{"formula": "monoclinic BaPd3Te2", "sg": "C2/m", "xc": "DFT-r2SCAN", "real dielectric function ε1(633 nm)": 7.6, "imaginary part of the dielectric function at 633 nm": 5.1}
{"formula": "orthorhombic Re3Ge7", "sg": "Cmcm", "xc": "DFT-r2SCAN", "real dielectric function ε1(633 nm)": 22, "imaginary part of the dielectric function at 633 nm": 16}
{"formula": "tetragonal SrAg6Si2", "sg": "P4/mmm", "xc": "DFT-r2SCAN", "real dielectric function ε1(633 nm)": -6.4, "imaginary part of the dielectric function at 633 nm": 15}
{"formula": "SrScPt2", "sg": "R-3m", "xc": "DFT-r2SCAN", "real dielectric function ε1(633 nm)": 3.5, "imaginary part of the dielectric function at 633 nm": 20}
{"formula": "orthorhombic Ti2Nb5Ru", "sg": "Pbam", "xc": "DFT-r2SCAN", "real dielectric function ε1(633 nm)": -4.3, "imaginary part of the dielectric function at 633 nm": 25}
{"formula": "tetragonal La5SbTe4", "sg": "I4/mmm", "xc": "r²SCAN+rVV10", "real dielectric function ε1(633 nm)": 2.9, "imaginary part of the dielectric function at 633 nm": 4.6}
{"formula": "orthorhombic Mg3Ga2Al2", "sg": "Immm", "xc": "DFT-r2SCAN", "real dielectric function ε1(633 nm)": -28, "imaginary part of the dielectric function at 633 nm": 28}
{"formula": "PdPtBi4", "sg": "P4/mmm", "xc": "r²SCAN+rVV10", "real dielectric function ε1(633 nm)": -2.9, "imaginary part of the dielectric function at 633 nm": 17}
{"formula": "cubic PdPtZn2", "sg": "Fm-3m", "xc": "DFT-r2SCAN", "real dielectric function ε1(633 nm)": -5.9, "imaginary part of the dielectric function at 633 nm": 10}
{"formula": "hexagonal Pt2InBi", "sg": "P-6m2", "xc": "DFT-r2SCAN", "real dielectric function ε1(633 nm)": -7.8, "imaginary part of the dielectric function at 633 nm": 23}
{"formula": "trigonal BiPtTeO6", "sg": "P-31c", "xc": "DFT-r2SCAN", "real dielectric function ε1(633 nm)": 5.2, "imaginary part of the dielectric function at 633 nm": 0.09}
{"formula": "trigonal AsP", "sg": "P3m1", "xc": "r²SCAN+rVV10", "real dielectric function ε1(633 nm)": 14, "imaginary part of the dielectric function at 633 nm": 3.1}